First-principles data

According to rev-vdW-DF2, CHCCHCHCHC(ads) on Cu(111) has a shortest C-Cu distance (adsorbate C, surface Cu) of 1.94 angstrom and a largest C-C bond length inside the adsorbate of 1.43 angstrom.